Computed values

perovskite BiScO3, stress-free, space group R3c / r²SCAN+rVV10 (remark: not checked against measurements) / share of O in the valence band edge 0.79 / share of Bi in the valence band edge 0.19 / share of Bi in the conduction band edge 0.57 / share of O in the conduction band edge 0.36 / share of Sc in the conduction band edge 0.06
Sc/Sb co-substituted rutile TiO₂ (4 Sc and 4 Sb per 8 f.u., each replacing one Ti), lowest arrangement found, stress-free, space group Cmmm / r²SCAN+rVV10 (remark: not checked against measurements) / share of O in the valence band edge 1 / share of Sb in the conduction band edge 0.43 / share of O in the conduction band edge 0.37 / share of Sc in the conduction band edge 0.20
TiO₂ anatase, -3% biaxially strained (100) film, Imma structure / r²SCAN+rVV10 (remark: not checked against measurements; its symmetry isn't settled) / share of O in the valence band edge 0.97 / share of Ti in the conduction band edge 0.98
rutile TiO2 with 2 In for Ti and 2 Ta for Ti in 8 formula units, lowest arrangement found, stress-free, space group Ima2 / r²SCAN+rVV10 (remark: not checked against measurements) / share of O in the valence band edge 0.99 / share of Ti in the conduction band edge 0.71 / share of In in the conduction band edge 0.12 / share of Ta in the conduction band edge 0.09 / share of O in the conduction band edge 0.08